Calculations on Al5Ni2IrRu2 in P4mm (uniaxial strain ∥ [100]: +1.5%) with DFT-PBEsol yield a N(E) within ~0.2 eV of E_F of 0.429 states/eV per atom, a ΔE vs. the undeformed cell of 1.837 meV/atom and a σ_uniaxial (tensile > 0) of 3.052 GPa.